Computed values

At the HSE06 level, monoclinic NaGeNbO$_5$ in No. 14 shows a calculated energy gap of 4.9 eV. At the rev-vdW-DF2 level, WSiP3 in P3m1 shows a calculated energy gap of 0.5 eV.